Simulation summary

Q: What does ωB97X-D3(BJ) give for gaseous CoCp(CO)(NH3)⁻ (doublet, in loosely held pieces, anion of: ammine(carbonyl)(cyclopentadienyl)cobalt)?
A: The E_ZPE is 3.427 eV.

Task: estimate the ωB97X-D3(BJ) result for gaseous SnEtCl3 (name: trichloro(ethyl)tin).
Answer: E_ZPE 1.894 eV